First-principles data

Ag4AuZn4 (#139) by r2SCAN → resistivity times mean free path along worst axis 9.72 ×10⁻¹⁶ Ω m²
Ca2CoGa4Ge2 (#139) by r2SCAN → resistivity times mean free path along worst axis 112 ×10⁻¹⁶ Ω m²
Ca3MgAu4 (#123) by r2SCAN → resistivity times mean free path along worst axis 11.4 ×10⁻¹⁶ Ω m²
Mn6AlSi (#123) by r2SCAN → resistivity times mean free path along worst axis 55.8 ×10⁻¹⁶ Ω m², spin polarisation of current 2 %